{"formula": "Y2Sc2AlPN4", "sg": "Imm2", "case": "(010) surface, 4.5 Å film", "xc": "DFT (PBEsol)", "surface energy [J/m²]": 1.1}
{"formula": "AuAgIn", "sg": "R3m", "case": "(11-20) surface plane, 6.2 Å thick film", "xc": "BLYP", "remark": "doubtful: it includes the strain energy of another functional's geometry", "surface energy [J/m²]": 0.0}